Calculated properties

compound & space group & system & experiment & theory & remark & result \\
\hline
Ta$_2$O$_5$ (tantalum(V) oxide) & Cmmm, no. 65 & (010) face, d$_{slab}$ = 19.7 Å & - & LAK & - & ionization potential 5.90 eV \\
AuCuSn2 & P3m1 & - & - & PBE+D3 & - & E$_f$ -0.11 eV atom⁻¹ \\
ordered Hf$_{0.25}$Ti$_{0.75}$O$_2$ & C222, no. 21 & - & - & DFT (r2SCAN) & - & computed largest E$_g$ near the Fermi energy 2.653 eV; computed electronic gap between occupied and empty levels 2.653 eV \\
Ge3C & P63mc & neutral C interstitial, 32-atom cell & - & PBE+D3 & - & average DOS within approximately ±0.4 eV of the Fermi level 0.233 states/eV per atom \\
MoWCr$_2$Si$_8$ & P$\bar{1}$, no. 2 & - & - & DFT (PBEsol) & - & volume 12.5 A^3/atom \\
KTl$_2$Li$_3$I$_3$Br$_3$ & Cm, no. 8 & - & - & DFT (PBE) & doubtful & electron effective mass m* 0.54 m0 \\
Ga5Al3N3SbAs4 & P3m1 & - & - & DFT (PBE) & doubtful: it includes the strain energy of another functional's geometry & formation energy referenced to the P3m1 phases of Ga$_5$Al$_3$N$_3$As$_5$ and Ga$_5$Al$_3$N$_3$Sb$_5$ 15.19 meV/atom \\
ordered GeS$_{0.5}$Te$_{0.5}$ & Cm, no. 8 & (010) face, d$_{slab}$ = 6.0 Å & - & DFT (PBEsol) & - & electron affinity (EA) 4.18 eV \\
α-AuTi$_3$ & - & (111) face, d$_{slab}$ = 9.3 Å & - & DFT (PBE) & - & average DOS within approximately ±0.2 eV of the Fermi level 1.696 states/eV per atom \\
TiN (titanium mononitride) & - & (110) face, d$_{slab}$ = 4.5 Å & TiN (Fm-3m): work function = 3.74 eV (approximate value) & DFT (PBE) & - & work function 3.21 eV \\
Ni3PdSi4 & Pm & - & - & DFT (PBEsol) & - & lattice parameter along the a axis 5.207 Å; cell length b 3.393 Å; lattice constant c 5.671 Å; β (conventional cell) 90.29 deg \\
ZnSnO$_3$ (zinc metastannate) & P2/c, no. 13 & Al substituting for Sn ($\mathrm{Al_{Sn}}$), doped with 25% aluminum & - & PW91+U & doubtful & M$_{tot}$ per cell 0.000 Bohr magnetons; max. atomic spin moment m$_s$ 0.000 Bohr magnetons \\
SrTe (strontium telluride) & - & slab cut parallel to the (110) plane, film thickness ~9 Å & - & hybrid DFT (HSE06) & - & computed lowest direct bandgap 2.567 eV \\
TiHfCN & P4/mmm & (110) surface, 6.7 Å film & - & WC & - & average DOS within approximately ±0.2 eV of the Fermi level 0.314 states/eV per atom \\
zinc-blende CuCl & F-43m & (110) surface, 9.6 Å film & - & DFT (PBE) & doubtful: the cells may differ in a second way, such as a distortion that only some of them made, so their differences needn't come from the stated change & ionization potential 5.21 eV \\
GeSe (germanium monoselenide) & - & ultrathin sheet, at an in-plane biaxial strain of -1% & - & DFT (PBE) & doubtful & electron affinity (EA) 3.30 eV \\
Heusler Co$_2$MnSi & - & (110) face, d$_{slab}$ = 5.9 Å & - & DFT (PBEsol) & - & average nearest-neighbor distance ⟨d$_{NN}$⟩ 2.350 Å; film thickness t from the outermost nuclear positions 4.140 Å; shortest interatomic distance d$_{min}$ 2.281 Å \\
Ge$_2$SbAlSe$_5$ & P3m1, no. 156 & - & - & HSE06@PBE & - & computed E$_g$ 0.63 eV \\
KMgAs & P6$_3$mc, no. 186 & (11$\bar{2}$0) face, d$_{slab}$ = 8.9 Å & - & DFT (PBEsol) & - & average nearest-neighbor distance ⟨d$_{NN}$⟩ 2.802 Å; film thickness t from the outermost nuclear positions 9.160 Å; shortest interatomic distance d$_{min}$ 2.543 Å \\
trigonal tellurium & P3$_1$21, no. 152 & (0001) face, d$_{slab}$ = 9.9 Å & - & DFT (PBEsol) & - & average nearest-neighbor distance ⟨d$_{NN}$⟩ 2.797 Å; film thickness t from the outermost nuclear positions 7.290 Å; shortest interatomic distance d$_{min}$ 2.723 Å \\
NbWS$_4$ & P$\bar{6}$m2, no. 187 & Sc substituting for Nb ($\mathrm{Sc_{Nb}}$), 1 of 4 replaced & - & MACE-MPA-0 (machine-learned potential) & doubtful: it includes the strain energy of another functional's geometry & energy of substitution -0.03 eV \\
TaNbC & P3m1, no. 156 & neutral Ta-site vacancy ($\mathrm{V_{Ta}}$), 27-atom simulation cell & - & WC & - & average DOS within approximately ±0.4 eV of the Fermi level 0.479 states/eV per atom \\
Mo$_3$Se$_2$S$_4$ & - & ultrathin sheet & - & hybrid DFT (HSE06) & - & computed E$_g$ 2.06 eV \\
InGaS2 & Pmn21 & (100) surface, 3.8 Å film & - & LAK & - & ionization potential 5.89 eV \\
ZrS$_2$ (zirconium(IV) sulfide) & P6$_3$/mmc, no. 194 & ultrathin sheet, 4 monolayers & - & PBE+D3(BJ) & - & cleavage energy 0.42 J/m² \\
ordered PtSe$_{1.75}$Te$_{0.25}$ & - & Sb substituting for Se ($\mathrm{Sb_{Se}}$) (site 6 of 7) in a sheet, doped with 7.14% antimony & - & DFT (PBE) & doubtful & work function 5.19 eV \\
Al2PSb & R3m & (11-20) surface, 18.5 Å film & - & DFT (PBEsol) & - & computed E$_g$ 0.30 eV \\
TaW2N3 & P-6m2 & neutral N vacancy (next to 3 Ta and 3 W), 24-atom cell, from the pure elements & - & DFT (PBE) & - & E$_{form}$ 1.41 eV \\
Cd2ZnS2Se & I-4m2 & (100) surface, 8.1 Å film & - & DFT (PBEsol) & - & computed E$_g$ 1.52 eV \\
SnPb2CGe2 & I-4m2 & - & - & MACE-MPA-0 (machine-learned potential) & - & E$_f$ 0.59 eV atom⁻¹ \\
rock-salt CsCl & Fm-3m & (001) surface, 3.5 Å film & CsCl (Pm-3m): ionisation energy = 7.71 eV (photoelectric threshold) & DFT (r2SCAN) & - & ionization potential 5.92 eV \\
SnZnTe$_2$ & R3m, no. 160 & Cu substituting for Zn ($\mathrm{Cu_{Zn}}$), 1 of 7 replaced & - & r²SCAN+D3(BJ) & - & lattice parameter along the a axis 4.258 Å; lattice constant c 24.64 Å; average nearest-neighbor distance at the 4-coordinate dopant site 2.508 Å; relative change in volume per atom -2.101 % \\